| crystal | symmetry | system | theory | remark | computed min. direct gap [eV] | observed |
|---|---|---|---|---|---|---|
| CdAg2SiSe2Te2 | Fmm2 | - | GGA-PBEsol | doubtful: the gap is so narrow that the bands may be crossed or inverted | 0.113 | - |
| HfSnS4 | Pmc21 | sheet, 3 layers | DFT-LDA | - | 0.818 | - |
| InGeO3(10-10) slab | P-31m | 9.2 Å thick film | HSE | - | 2.507 | - |
| Li2Ba2ThS5 (lithium barium thorium sulfide) | C2/m | (100) surface plane, 12.0 Å thick film | DFT-LDA | - | 1.935 | - |
| cubic dimagnesium germanide(110) slab | - | 11.2 Å thick film | DFT-LDA | doubtful: the gap is so narrow that the bands may be crossed or inverted | 0.162 | bulk Mg2Ge (fluorite, Fm-3m): smallest direct gap = 1.6 eV (Γ15 to Γ1 transition, from optical spectra) |
| Na3Sr2CaSb2Bi(010) slab | Amm2 | 7.0 Å thick film | GGA-PBEsol | - | 0.251 | - |
| CdRb2F2Cl2 | - | thin (100)-oriented layer, approximately 9 Å thick, indexed in the unit cell of the ordered structure | r²SCAN | - | 4.538 | - |
| Ca5S4Se(110) slab | C2/m | 7.6 Å thick film | HSE12s | - | 2.935 | - |
| Cd2Hg2ZnTe5 | I-4m2 | (100) surface, 4.5 Å film | HSE | - | 2.200 | - |
| CsRbIn2O2 (cesium rubidium indium oxide) | Cm | (010) surface plane, 5.3 Å thick film | HSE | doubtful: the cells may differ in a second way, such as a distortion that only some of them made, so their differences needn't come from the stated change | 1.155 | - |
| Rb2PoCl6 | I4/m | - | GGA-PBEsol | - | 3.462 | - |
| GaAl4N5 (gallium aluminum nitride) | I-4 | (100) surface plane, 3.5 Å thick film | HSE | - | 1.821 | - |